Simulation summary

Formula	Space group	System	measured	Theory	Result
3R β-In₂Se₃	-	-	a = 4.05 Å (β, rhombohedral layered); In2Se3 (orthorhombic): density 5.67 g/cm³	PBE+D3(BJ)	ρ_calc 6.256 g/cm³; mean nearest-neighbour distance 2.716 angstrom; unit cell dimension a 3.971 angstrom; unit-cell parameter c 27.21 angstrom; mean bond length between the In site and its 6 nearest neighbours 2.801 angstrom
monoclinic Mo₄FeNiB₄	C2/m	-	-	PBEsol	ρ_calc 8.939 g/cm³; mean nearest-neighbour distance 2.077 angstrom; unit cell dimension a 8.391 angstrom; lattice parameter b 3.146 angstrom; unit-cell parameter c 8.378 angstrom; β (conventional cell) 114.5 °
cubic NaYZr₂O₆	Fm3̄m	-	-	PBE	ρ_calc 4.643 g/cm³; mean nearest-neighbour distance 2.229 angstrom; unit cell dimension a 8.235 angstrom; closest interatomic contact involving zirconium 2.059 angstrom
LaScSi2O7	C2	-	-	PBEsol	ρ_calc 4.186 g/cm³; mean nearest-neighbour distance 1.738 angstrom; unit cell dimension a 6.916 angstrom; lattice parameter b 8.779 angstrom; unit-cell parameter c 4.674 angstrom; β (conventional cell) 100.3 °
tetragonal MgSnO₂	P4/nmm	-	-	rev-vdW-DF2	ρ_calc 4.889 g/cm³; mean nearest-neighbour distance 2.065 angstrom; unit cell dimension a 3.889 angstrom; unit-cell parameter c 7.859 angstrom; mean bond length between the Mg site and its 4 nearest neighbours 2.001 angstrom
Na2MoO3	C2/m	-	-	r²SCAN	ρ_calc 4.751 g/cm³; mean nearest-neighbour distance 2.084 angstrom; unit cell dimension a 5.460 angstrom; lattice parameter b 8.782 angstrom; unit-cell parameter c 5.792 angstrom; β (conventional cell) 107.1 °
ZrWNi	Imma	spins alternating (010) planes	-	PBE	ρ_calc 11.20 g/cm³; mean nearest-neighbour distance 2.711 angstrom
rhombohedral Hf₂Mo₂CN₃	R3̄m	-	-	r²SCAN	ρ_calc 11.36 g/cm³; mean nearest-neighbour distance 2.207 angstrom; unit cell dimension a 3.164 angstrom; unit-cell parameter c 30.48 angstrom; mean bond length between the Mo site and its 6 nearest neighbours 2.204 angstrom
trigonal Ge₃Sn	P3m1	-	-	PBE	ρ_calc 5.198 g/cm³; mean nearest-neighbour distance 2.565 angstrom; unit cell dimension a 4.205 angstrom; unit-cell parameter c 14.04 angstrom; mean bond length between the Sn site and its 4 nearest neighbours 2.736 angstrom
monoclinic Ga₂GeSiO₇	Cm	-	-	PBEsol	ρ_calc 4.822 g/cm³; mean nearest-neighbour distance 1.722 angstrom; unit cell dimension a 6.389 angstrom; lattice parameter b 8.085 angstrom; unit-cell parameter c 4.929 angstrom; β (conventional cell) 107.7 °
cubic PdRu₃	Pm3̄m	-	-	PBEsol	ρ_calc 12.52 g/cm³; mean nearest-neighbour distance 2.678 angstrom; unit cell dimension a 3.787 angstrom; mean bond length between the Pd site and its 12 nearest neighbours 2.678 angstrom
ScYO3	C2/m	-	ScYO3 (perovskite, Pnma): density 4.931 g/cm³ (from unit-cell volume)	PBEsol	ρ_calc 4.526 g/cm³; mean nearest-neighbour distance 2.086 angstrom; unit cell dimension a 12.06 angstrom; lattice parameter b 3.280 angstrom; unit-cell parameter c 6.991 angstrom; β (conventional cell) 105.2 °